Simulation summary

Cs2TcBr5F (I4mm) by r2SCAN+rVV10 -> electron effective mass in the ab plane 15 m0
Mg3ZrRh4 (P4/mmm) by r2SCAN -> ħω_p (intraband, unscreened) 5.10 eV, lowest plasmon energy 14.70 eV, −ε1/ε2 at 633 nm 0.08, total solar absorptance of an opaque surface 40 %, luminous transmittance T_lum for a 10 nm thin film 24 %, width of the energy range where the principal components of Re ε differ in sign 0.00 eV
CsPuSnSe3 (P2_1/m) by r2SCAN+rVV10 shifted to the HSE06 gap -> calculated blueshift of the absorption onset from the bandgap 0.37 eV, E_onset (direct absorption, α = 10/μm) 2.88 eV, direct absorption coefficient at 589 nm 4.0 per μm, limiting efficiency of a 0.5-micrometre-thick solar cell based on the direct absorption spectrum 22.2 %
RbBi(SO4)2 (R-3) by HSE06 -> calculated minimum vertical gap between the valence and conduction bands 6.08 eV, calculated SOC-corrected band gap 4.62 eV, calculated lowest direct energy gap with spin–orbit effects 4.68 eV
MgMnScS4 (C2/c) by r2SCAN -> effective mass of holes at 11° to the ab-plane normal 1.1 m0, hole effective mass at 11° from the a axis 3.2 m0, effective hole mass parallel to b 3.2 m0
Sr2ScZn3Sn4 (P-4m2) by r2SCAN -> reflectance at 450 nm 47 %, reflectance at 550 nm 49 %, reflectance at 633 nm 52 %, reflectance at 650 nm 53 %
SrPd9Ga2 (I4_1/amd) by r2SCAN -> imaginary part of the dielectric constant due to interband transitions at 0.5 eV 68, imaginary part of the dielectric constant due to interband transitions at 0.75 eV 35, imaginary part of the dielectric constant due to interband transitions at 1 eV 24, imaginary part of the dielectric constant due to interband transitions at 1.25 eV 22, imaginary part of the dielectric constant due to interband transitions at 1.5 eV 20, imaginary part of the dielectric constant due to interband transitions at 2 eV 20
ZnIrF6 (P-31c), iridium-193 Mössbauer spectra by r2SCAN -> isomeric shift of iridium referred to Ir metal -1.84 mm/s